DFT results

Calculations on CrCu3Se4 [P-43m] with HSE06 hybrid DFT yield a calculated band gap of 0.00 eV. With GGA-PBEsol, we obtain for K2Bi2O5 [P1] (remark: doubtful) a calculated band gap of 1.86 eV. With HSE06 hybrid DFT, we obtain for Mn2AuC [C2/m] a calculated band gap of 0.00 eV. Calculations on Ti2VSi2 [P4/mbm] (+0.5% uniaxial strain along [110]) with r2SCAN meta-GGA yield a calculated band gap of 0.00 eV.